Calculated properties

## SnGe4SiN8 (R3m)
DFT (PBEsol) results
remark: doubtful: two programs disagree under PBEsol
enthalpy of formation: -0.1 eV/atom

## HfNbCN (Pmma)
PET-MAD-S 1.6 (machine-learned potential) results
enthalpy of formation: -1.2 eV/atom

## W<sub>3</sub>MoN<sub>4</sub> (Amm2)
PET-OMAD-S (machine-learned potential) results
enthalpy of formation: -0.4 eV/atom

## GeSiS<sub>2</sub>Se<sub>2</sub> (C2)
HSE06 hybrid DFT results
enthalpy of formation: -0.5 eV/atom

## Al<sub>2</sub>GaSc<sub>2</sub>N<sub>5</sub> (R-3m)
DFT-LDA results
remark: doubtful: it includes the strain energy of another functional's geometry
enthalpy of formation: -1.6 eV/atom

## Zn<sub>5</sub>Se<sub>4</sub>Te (R3m)
DFT-LDA results
enthalpy of formation: -0.6 eV/atom

## ZrHf<sub>3</sub>Y<sub>4</sub>P<sub>4</sub> (C2/m)
MS-PBEl results
remark: doubtful: it includes the strain energy of another functional's geometry
enthalpy of formation: -1.1 eV/atom

## zinc-blende GaAs (F-43m)
DFT (PBEsol) results
enthalpy of formation: -0.3 eV/atom
lab value: formation enthalpy = -71 kJ/mol (298 K)